Calculated properties

crystal; space group; functional; result
lanthanum nickel silicide La₂Ni₃Si₂; No. 14; PBEsol; "plasma energy 1.8 eV; root mean square Fermi speed 0.19 ×10⁶ m/s; states of both spins at Fermi level 0.62 per eV per atom; electron phonon coupling lambda 0.48; transport electron phonon coupling 0.48; phonon energy below which half of the transport coupling lies 12 meV"
Ti4N3; Cmmm; r2SCAN; "plasma energy 4.1 eV; root mean square Fermi speed 0.36 ×10⁶ m/s; states of both spins at Fermi level 0.52 per eV per atom; electron phonon coupling lambda 0.45; transport electron phonon coupling 0.53; phonon energy below which half of the transport coupling lies 33 meV"
fluorite-type lutetium dihydride; No. 225; r2SCAN; "plasma energy 5.3 eV; root mean square Fermi speed 0.78 ×10⁶ m/s; states of both spins at Fermi level 0.18 per eV per atom; electron phonon coupling lambda 0.32; transport electron phonon coupling 0.42; phonon energy below which half of the transport coupling lies 15 meV"
zirconium rhodium germanide Zr₄Rh₇Ge₆; No. 229; r2SCAN; "plasma energy 2.1 eV; root mean square Fermi speed 0.29 ×10⁶ m/s; states of both spins at Fermi level 0.32 per eV per atom; electron phonon coupling lambda 0.34; transport electron phonon coupling 0.37; phonon energy below which half of the transport coupling lies 18 meV"
TbNiGe3; Cmmm; r2SCAN; "plasma energy 4.2 eV; root mean square Fermi speed 0.70 ×10⁶ m/s; states of both spins at Fermi level 0.24 per eV per atom; electron phonon coupling lambda 0.44; transport electron phonon coupling 0.44; phonon energy below which half of the transport coupling lies 13 meV"
intermetallic VWMo₆; No. 123; PBEsol+SOC; "plasma energy (a) 6.8 eV; plasma energy (c) 6.6 eV"
intermetallic Ti₃Mn₂Pt; No. 123; r2SCAN; "plasma energy 3.3 eV; root mean square Fermi speed 0.54 ×10⁶ m/s; states of both spins at Fermi level 0.20 per eV per atom; electron phonon coupling lambda 0.11; transport electron phonon coupling 0.11; phonon energy below which half of the transport coupling lies 14 meV"
zirconium palladium nitride Zr₄Pd₂N; No. 227; r2SCAN; "plasma energy 2.1 eV; root mean square Fermi speed 0.21 ×10⁶ m/s; states of both spins at Fermi level 0.63 per eV per atom; electron phonon coupling lambda 0.55; transport electron phonon coupling 0.55; phonon energy below which half of the transport coupling lies 12 meV"